DFT results

BaSrFeO₄ (Cmcm), neutral hydrogen at an interstitial site (Hᵢ), 28-atom host supercell; r2SCAN meta-GGA; largest atomic shift in the host crystal: 0.500 Å